Simulation summary

HSE06 on r2SCAN geometries gives an O atom (bonded to 1 In, 1 Ga and 1 Zn; 3.79 Å from the defect) at an O vacancy (charge 0; the missing O was bonded to 2 In, 1 Ga and 1 Zn; nearest metals Ga at 1.4 Å, Zn at 1.6 Å, In at 2.5 Å, In at 2.9 Å and Ga at 3.1 Å) in a-InGaZnO4 at a low density of 5.53 g/cm³ (remark: such values missed their lab check; a learned potential made the glass) a C_Q(¹⁷O) of 6.08 MHz.